Calculated properties

A15 Nb3Sn [Pm-3n], In substituting for Nb, 1 in 24 by HSE06 → substitution energy 0.16 eV
Ca2ZnNAs [P4/mmm], Si substituting for As, 1 in 6 by PBEsol → substitution energy 1.87 eV
chalcopyrite MgGeP₂, Pd_Mg, 1 in 8 by r2SCAN+rVV10 (remark: doubtful: it includes the strain energy of another functional's geometry) → substitution energy 1.54 eV
La₂Ir₂Pt₂P₃ [I-4m2], As_P (5-fold site), 1 in 12 by optPBE-vdW (remark: doubtful: it includes the strain energy of another functional's geometry) → substitution energy 0.62 eV